{"compound": "α-cristobalite SiO2(101) with a surface fluorine density of 4.9 nm⁻²", "system": "etch step (*O)2SiF2 + HF(g) → (*O)SiF3 + *OH (HF breaking the Si-O back bond; once the site has reacted with 1 HF), simulation box with 1.63 nm² in-plane area", "method": "transition-state theory on RPBE//r²SCAN+rVV10", "remark": "r2SCAN+rVV10 missed its lab check on barriers", "common logarithm of the rate in s⁻¹ per empty site for crossing the barrier from the gas at 1 Torr and 25 °C": -18.9, "common logarithm of the rate in s⁻¹ per empty site for crossing the barrier from the gas at 1 Torr and 250 °C": -9.9, "common logarithm of the rate in s⁻¹ per empty site for crossing the barrier from the gas at 1 Torr and 600 °C": -5.0}
{"compound": "H-passivated Si(110)", "system": "reaction SiH4(g) + H* → SiH3* + H2(g) (exchange with a surface group; the molecule's Si atom gives one of its own H atoms to the leaving group, and takes the surface's) at a surface Si atom, slab model with a 1.25 nm² lateral cell", "method": "transition-state theory on ωB97M-V//r²SCAN+rVV10 with a CCSD(T) cluster correction", "remark": "not checked against measurements", "lg(r/s⁻¹) per free surface site, gas → TS, 1 Torr, 400 °C": -12.2, "lg(r/s⁻¹) per free surface site, gas → TS, 1 Torr, 600 °C": -8.0, "lg(r/s⁻¹) per free surface site, gas → TS, 1 Torr, 800 °C": -5.3, "lg(r/s⁻¹) per free surface site, gas → TS, 1 Torr, 1000 °C": -3.5}
{"compound": "clean Si(001)-2×1", "system": "reaction SbH3(g) → SbH2* + H* (dissociative adsorption) at the two atoms of one dimer (bare Ge and bare Ge), 2.36 nm² cell", "method": "transition-state theory on rev-vdW-DF2//r²SCAN+rVV10", "remark": "r2SCAN+rVV10 missed its lab check on barriers; a barrierless path may exist", "lg(r/s⁻¹) per free surface site, gas → TS, 1 Torr, 400 °C": 2.7, "lg(r/s⁻¹) per free surface site, gas → TS, 1 Torr, 600 °C": 2.6, "lg(r/s⁻¹) per free surface site, gas → TS, 1 Torr, 800 °C": 2.7, "lg(r/s⁻¹) per free surface site, gas → TS, 1 Torr, 1000 °C": 2.7, "log10[k(400 °C)/s⁻¹], starting from the adsorbed state": 7.9, "log10[k(600 °C)/s⁻¹], starting from the adsorbed state": 8.9}